First-principles data

| crystal | space group | case | functional | remark | result |
|---|---|---|---|---|---|
| trigonal CaCsSbBr₆ | P312 | As_Sb, 25% As substitution | DFT-HSE06 | - | lattice constant a 7.405 Å; lattice constant c 8.085 Å; mean distance from the doped site to its 6 nearest neighbours 2.659 Å; change in volume per atom -1.432 % |
| Nb5AlSn2 | C2/c | Zr substituting for Nb (15-fold site), 1 in 20 | DFT-r2SCAN | doubtful: the cells may differ in a second way, such as a distortion that only some of them made, so their differences needn't come from the stated change | lattice constant a 11.93 Å; lattice constant b 10.72 Å; lattice constant c 5.199 Å |
| orthorhombic Ir₂Ta | Pnma | - | DFT-r2SCAN | - | lattice constant a 5.557 Å; lattice constant b 3.949 Å; lattice constant c 8.361 Å |
| orthorhombic AlFeMgO₄ | Imma | Cl_O (next to 2 Al, 1 Fe and 1 Mg), 1 of 16 replaced | DFT-r2SCAN | - | lattice constant a 5.845 Å; lattice constant b 5.870 Å; lattice constant c 8.400 Å; mean distance from the doped site to its 4 nearest neighbours 2.407 Å; change in volume per atom 4.573 % |
| Nb3Mo2 | I4/mmm | - | DFT-r2SCAN | - | lattice constant a 3.232 Å; lattice constant c 16.20 Å |
| monoclinic TiY₅N₆ | C2/m | - | DFT-r2SCAN | - | lattice constant a 5.855 Å; lattice constant b 10.14 Å; lattice constant c 5.846 Å |
| tetragonal AlPt₄Sr₂Ge₃ | P4̄m2 | In_Ge (4-fold site), 1 of 12 replaced | DFT-r2SCAN | - | lattice constant a 4.369 Å; lattice constant c 10.38 Å; mean distance from the doped site to its 4 nearest neighbours 2.690 Å; change in volume per atom 1.105 % |
| Cd5ZnS4Se2 | P3m1 | - | DFT-r2SCAN | - | lattice constant a 4.155 Å; lattice constant c 20.52 Å |
| La2InGa | P4/mmm | - | DFT-r2SCAN | - | lattice constant a 3.851 Å; lattice constant c 7.794 Å; density 6.641 g/cm³; mean distance to the nearest neighbour 3.317 Å; shortest distance between two atoms 3.284 Å |
| ε-TiO | - | Li_Ti (3-fold site), 1 of 18 replaced | DFT-r2SCAN | - | lattice constant a 4.980 Å; lattice constant c 2.854 Å; mean distance from the doped site to its 3 nearest neighbours 1.935 Å; change in volume per atom -0.405 % |
| tetragonal BiInMg₁₄ | P4/mmm | - | DFT-r2SCAN | - | lattice constant a 6.347 Å; lattice constant c 9.114 Å |
| CsHSe | P21/m | - | DFT-HSE06 | - | lattice constant a 5.024 Å; lattice constant b 5.657 Å; lattice constant c 7.572 Å; density 3.349 g/cm³; mean distance to the nearest neighbour 2.093 Å; β of the conventional cell 101.2 ° |
| rock-salt GaN | Fm-3m | - | DFT-r2SCAN | - | lattice constant a 4.217 Å |
| monoclinic Al₄GaP₂As₃ | Cm | - | DFT-r2SCAN | - | lattice constant a 13.12 Å; lattice constant b 3.954 Å; lattice constant c 9.688 Å |
| monoclinic MoWSSe₃ | P2/m | - | r2SCAN+D3(BJ) | - | lattice constant a 5.654 Å; lattice constant b 3.265 Å; lattice constant c 12.91 Å |
| trigonal Pt₂Ir | P3̄m1 | - | DFT-r2SCAN | - | lattice constant a 2.776 Å; lattice constant c 6.705 Å; density 21.61 g/cm³; mean distance to the nearest neighbour 2.724 Å; shortest distance between two atoms 2.724 Å |